According to ωB97M-V/SMD//B3LYP-D4, the first transition state in the aqueous cleavage of the Si-As bond of SiH2(OH)-AsH2 (a cluster model of arsenic-doped silicon) by OH⁻ (3 further explicit waters, etchant at 1 mol/L, associative path; at this point: Si-O forms and H transfer) has a Wiberg bond order between the central Si and the leaving As of 0.95, a central Si atomic charge (IAO) of 0.97 e, a partial charge on the leaving arsenic from intrinsic atomic orbital analysis of -0.11 e and a WBI of the forming Si–O bond of 0.10. At the ωB97M-V/SMD//B3LYP-D4 level, the first intermediate in the aqueous oxidation of the Si-As bond of Si(OH)3-AsH2 (a cluster model of arsenic-doped silicon) by peracetic acid (3 further explicit waters, etchant at 1 mol/L, multistep oxidation; at this point: with the bond whole after the oxidant has split) shows a Wiberg bond order between the central Si and the leaving As of 0.65, a central Si atomic charge (IAO) of 1.72 e and a partial charge on the leaving arsenic from intrinsic atomic orbital analysis of 0.84 e.